DFT results

hexagonal La2O3 (P-3m1, trigonal), defect pair of Hf substituting for La and a native O interstitial, charge +2, spin 1/2, about C1 symmetry, nucleus: La with 8 O at 2.34 to 3.14 Å, 4.88 Å from the atom with the most spin; HSE06 (remark: the isotropic part lacks core polarization); smallest-magnitude principal value of the ¹³⁹La hyperfine tensor: 1.42 MHz; intermediate-magnitude principal value of the HFC tensor A(¹³⁹La): 1.62 MHz; principal ¹³⁹La hyperfine coupling of largest magnitude: 14.5 MHz